LAK + Boltzmann transport with a constant mean free path predicts that Sc5Sn3 (P63/mcm) (r2SCAN structure) (remark: not checked against measurements) has a transverse orbital magnetoresistance Δρ/ρ (averaged over three axes, with field times mean free path at 100 T nm) of 2.5 %, a transverse orbital magnetoresistance Δρ/ρ (averaged over three axes, with field times mean free path at 1000 T nm) of 59 %, a longitudinal orbital magnetoresistance Δρ/ρ (averaged over three axes, with field times mean free path at 100 T nm) of 0.84 % and a longitudinal orbital magnetoresistance Δρ/ρ (averaged over three axes, with field times mean free path at 1000 T nm) of 17 %.
LAK + Boltzmann transport with a constant mean free path predicts that Ba3Al2Sn2 (#71) (crystal structure from r²SCAN, cell edges a, b, c in order of increasing length) (remark: not checked against measurements) has a transverse orbital magnetoresistance Δρ/ρ (averaged over three axes, with field times mean free path at 100 T nm) of 0.91 %, a transverse orbital magnetoresistance Δρ/ρ (averaged over three axes, with field times mean free path at 1000 T nm) of 44 %, a longitudinal orbital magnetoresistance Δρ/ρ (averaged over three axes, with field times mean free path at 100 T nm) of 0.22 % and a longitudinal orbital magnetoresistance Δρ/ρ (averaged over three axes, with field times mean free path at 1000 T nm) of 6.6 %.
r2SCAN+SOC + Boltzmann transport with a constant mean free path gives LaPt5 (#191) (structure optimized with r2SCAN) (remark: not checked against measurements) a transverse orbital magnetoresistance Δρ/ρ (averaged over three axes, with field times mean free path at 100 T nm) of 2.6 %, a transverse orbital magnetoresistance Δρ/ρ (averaged over three axes, with field times mean free path at 1000 T nm) of 57 %, a longitudinal orbital magnetoresistance Δρ/ρ (averaged over three axes, with field times mean free path at 100 T nm) of 1.3 % and a longitudinal orbital magnetoresistance Δρ/ρ (averaged over three axes, with field times mean free path at 1000 T nm) of 20 %.
r2SCAN+SOC + Boltzmann transport with a constant mean free path predicts that CaGa2Al2 (I4/mmm) (r2SCAN structure) (remark: not checked against measurements) has a transverse orbital magnetoresistance Δρ/ρ (averaged over three axes, with field times mean free path at 100 T nm) of 3.8 %, a transverse orbital magnetoresistance Δρ/ρ (averaged over three axes, with field times mean free path at 1000 T nm) of 71 %, a longitudinal orbital magnetoresistance Δρ/ρ (averaged over three axes, with field times mean free path at 100 T nm) of 1.9 % and a longitudinal orbital magnetoresistance Δρ/ρ (averaged over three axes, with field times mean free path at 1000 T nm) of 22 %.
HSE06 + Boltzmann transport with a constant mean free path predicts that ullmannite-type PdSbS (P213) (r2SCAN structure) (remark: not checked against measurements) has a transverse orbital magnetoresistance Δρ/ρ (averaged over three axes, with field times mean free path at 100 T nm) of 1.5 %, a transverse orbital magnetoresistance Δρ/ρ (averaged over three axes, with field times mean free path at 1000 T nm) of 77 %, a longitudinal orbital magnetoresistance Δρ/ρ (averaged over three axes, with field times mean free path at 100 T nm) of 0.43 % and a longitudinal orbital magnetoresistance Δρ/ρ (averaged over three axes, with field times mean free path at 1000 T nm) of 13 %.
PBEsol + Boltzmann transport with a constant mean free path gives NbGe2 (#180) (structure optimized with r2SCAN) (remark: not checked against measurements) a transverse orbital magnetoresistance Δρ/ρ (averaged over three axes, with field times mean free path at 100 T nm) of 1.3 %, a transverse orbital magnetoresistance Δρ/ρ (averaged over three axes, with field times mean free path at 1000 T nm) of 41 %, a longitudinal orbital magnetoresistance Δρ/ρ (averaged over three axes, with field times mean free path at 100 T nm) of 0.62 % and a longitudinal orbital magnetoresistance Δρ/ρ (averaged over three axes, with field times mean free path at 1000 T nm) of 19 %.
PBEsol + Boltzmann transport with a constant mean free path gives La3Ga4Cl (#140) (structure optimized with r2SCAN) (remark: not checked against measurements) a transverse orbital magnetoresistance Δρ/ρ (averaged over three axes, with field times mean free path at 100 T nm) of 3.1 %, a transverse orbital magnetoresistance Δρ/ρ (averaged over three axes, with field times mean free path at 1000 T nm) of 86 %, a longitudinal orbital magnetoresistance Δρ/ρ (averaged over three axes, with field times mean free path at 100 T nm) of 0.84 % and a longitudinal orbital magnetoresistance Δρ/ρ (averaged over three axes, with field times mean free path at 1000 T nm) of 13 %.
PBEsol + Boltzmann transport with a constant mean free path predicts that NaCu4S4 (#164) (structure optimized with r2SCAN) (remark: not checked against measurements) has a transverse orbital magnetoresistance Δρ/ρ (averaged over three axes, with field times mean free path at 100 T nm) of 1.1 %, a transverse orbital magnetoresistance Δρ/ρ (averaged over three axes, with field times mean free path at 1000 T nm) of 47 %, a longitudinal orbital magnetoresistance Δρ/ρ (averaged over three axes, with field times mean free path at 100 T nm) of 1.6 % and a longitudinal orbital magnetoresistance Δρ/ρ (averaged over three axes, with field times mean free path at 1000 T nm) of 32 %.